Calculated properties

Calculations on the gas-phase electron-impact dissociative ionization e + TiF(NH2) → Ti(NH2)⁺ + F + 2e with B2GP-PLYP-D3(BJ)//ωB97X-D3(BJ) (remark: not checked against measurements) yield a thermochemical threshold at 0 K of 12.73 eV. With LDA on PBEsol geometries, we obtain for a random distribution of Ir on the Al sublattice of IrAl (Pm-3m) (Al-site fraction 6%, overall site fraction 2.8/100) (remark: a cell changed shape, which a film might not allow) a density of states at the Fermi level of 0.27 states/(eV atom). Calculations on a nitrogen–silicon divacancy in β-Si3N4 (P6_3/m) (at the N site with 3 Si neighbors (average distance 1.73 Å), spin moment 1 μB in the 0 charge state and 0 μB in the -1 charge state, with the -1 charge state in a metastable structure) with r2SCAN + one-dimensional multiphonon theory with HSE06 coupling (remark: from an extrapolated curve; other routes probably dominate; such values missed their lab check badly, and real capture can be far faster) yield a direct MPE hole capture cross section at room temperature (initial charge -1) of 1.1e-16 cm². With RPBE + harmonic transition-state theory on rescaled r2SCAN geometries and vibrations, we obtain for F(i) diffusion in W (Im-3m) (P_F2 = 1 bar, hypothetical dilute solution with compound formation suppressed) (remark: not checked against measurements) a log₁₀[Φ/(atoms m⁻¹ s⁻¹)] at 100 °C of -31.7, a log₁₀[Φ/(atoms m⁻¹ s⁻¹)] at 400 °C of -9.6 and a log₁₀[Φ/(atoms m⁻¹ s⁻¹)] at 800 °C of 0.6. With B2GP-PLYP-D3(BJ)//ωB97X-D3(BJ), we obtain for the gas-phase dissociation Mo(NH3) → Mo + NH3 (remark: not checked against measurements; a ground state's spin is unsure) a dissociation energy at 0 K of 0.26 eV. With HSE06-D3(BJ)//r2SCAN+rVV10, we obtain for the reaction [C4H12NSi]* + Ru(tmm)(CO)3 → [C4H12NSi]Ru(tmm)(CO)2* + CO (Ru(tmm)(CO)3 = tricarbonyl(trimethylenemethane)ruthenium) at a full inhibitor layer of bis(dimethylamino)dimethylsilane (bound by SiMe2(NMe2)2 + H* → SiC4H12N* + C2H7N; 1.4 per nm²), less one molecule per cell, on Cu2O(100) with 5.6 bridging OH per nm² (a model of copper's native oxide) (1.43 nm² cell) (remark: not checked against measurements; an unconfirmed saddle) a ΔE‡ relative to the separated reactants of 1.53 eV and an energy barrier with respect to the adsorbed state of 2.31 eV. Calculations on the gas-phase dissociative ionization e⁻ + LaCl3(OMe2) → LaCl2(OMe2) + Cl⁺ + 2 e⁻ with B2GP-PLYP-D3(BJ)//ωB97X-D3(BJ) (remark: not checked against measurements) yield a thermochemical threshold at 0 K of 18.47 eV. Calculations on one Ne atom in phosphosilicate glass (P/Si molar ratio 0.125, simulated as Si32P4O74) with rev-vdW-DF2 on r2SCAN+rVV10 geometries (remark: not checked against measurements; the glass is a bond-switching model; in some cells the top is approximate, as no saddle converged) yield a gas permeation barrier, taken as the maximum insertion energy along the easiest path through the glass with respect to the free gas (median of 5 supercells) of 0.45 eV and an energy barrier for diffusion along the easiest path through the glass (highest point minus lowest-energy site, median of 5 supercells) of 0.55 eV.